Computed values

When a neutral Zr-on-Rh antisite (site 3 of 3) in La2ZrRh4Sb3 (P-4m2) (30-atom cell) is calculated with r2SCAN, the mean outward shift of the defect site's first shell of neighbours is 0.118 Å and the largest shift of a host atom is 0.509 Å.
We ran HSE06 on the (110) surface of Rb3BAs2 (C2/c) (19.5 Å film) and found that its surface energy is 0.20 J/m².
We ran r2SCAN on a P-on-N substitution (6-fold site) in orthorhombic LaTaN₂O (Pmc2₁, orthorhombic) (1 in 16) and found that its lattice constant a is 4.056 Å, its lattice constant b is 5.774 Å, its lattice constant c is 5.908 Å, its mean distance from the doped site to its 2 nearest neighbours is 2.356 Å and its change in volume per atom is 3.738 %.
We ran PET-MAD-S 1.6 (machine-learned potential) on a S-on-As substitution in monoclinic Cs₂In₂As₂O (C2/m, monoclinic) (1 in 8) and found that its substitution energy is -0.73 eV.
We ran LDA on a Cd-on-Ga substitution (site 1 of 3) in tetragonal Ca₂Au₃InGa₄ (P4̄m2, tetragonal) (25% Cd) and found that its density of states within about 0.4 eV of the Fermi level is 0.415 states/eV per atom.
When orthorhombic Pb₄Si₄Ge₅C₃ (Imm2, orthorhombic) is calculated with LDA (remark: doubtful: it includes the strain energy of another functional's geometry), the energy of mixing from PbSiGe2 and PbSiC2 in the Amm2 structure is 100.0 meV/atom.
When the orthorhombic SrY₃In₂(110) surface (Pmc2₁, orthorhombic) (9.3 Å film) is calculated with PBEsol, the surface energy is 1.07 J/m².
When a Ga-on-Al substitution (next to 2 Ir and 6 Rh) in monoclinic IrRh₅Al₆ (C2/m, monoclinic) (1 in 18) is calculated with LDA, the density of states within about 0.4 eV of the Fermi level is 0.350 states/eV per atom.